[transition-state theory on r²SCAN+rVV10 with PBEsol's prefactor] isolated Ru adatom at the B-type step (triangular microfacet) on Pd(111) (remark: this method missed its lab check on barriers; the adatom is metastable, as it's lower once it enters or rearranges the surface; the slab's magnetism may be an artefact): rate per path of hopping along the step's foot (25 °C) = 560 s⁻¹, rate per path of hopping along the step's foot (100 °C) = 48000 s⁻¹, rate per path of hopping along the step's foot (250 °C) = 7.8e+06 s⁻¹, rate per path of hopping along the step's foot (400 °C) = 1.3e+08 s⁻¹